{"formula": "Al2ZnO4 spinel", "sg": "Fd-3m", "xc": "DFT-LDA", "formation energy [eV atom⁻¹]": -3.03, "experimental value": "formation enthalpy -493.6 kcal/mol, or -3.058 eV/atom (gahnite, 298 K)"}
{"formula": "tetragonal thorium orthogermanate", "sg": "I4_1/amd, tetragonal", "xc": "DFT-LDA", "formation energy [eV atom⁻¹]": -3.16}
{"formula": "CdI2-type hafnium(IV) sulfide", "xc": "PBE+D3(BJ)", "formation energy [eV atom⁻¹]": -1.70}
{"formula": "In2PAs", "sg": "R3m", "xc": "PBE+D3(BJ)", "remark": "doubtful: it includes the strain energy of another functional's geometry", "formation energy [eV atom⁻¹]": -0.17}
{"formula": "CrSi", "sg": "P213", "xc": "WC", "remark": "doubtful: it includes the strain energy of another functional's geometry", "formation energy [eV atom⁻¹]": -0.32, "experimental value": "formation enthalpy -15 kcal/mol (298 K)"}
{"formula": "Sc4Zr3O12", "sg": "R-3", "xc": "DFT (PBE)", "formation energy [eV atom⁻¹]": -3.42}
{"formula": "Sc3B5P8", "sg": "Pm", "xc": "r2SCAN meta-GGA", "remark": "doubtful: it includes the strain energy of another functional's geometry", "formation energy [eV atom⁻¹]": -0.47}
{"formula": "triclinic SnZrZn4SiGeN8", "sg": "P1, triclinic", "xc": "DFT-LDA", "remark": "doubtful: it includes the strain energy of another functional's geometry", "formation energy [eV atom⁻¹]": -0.77}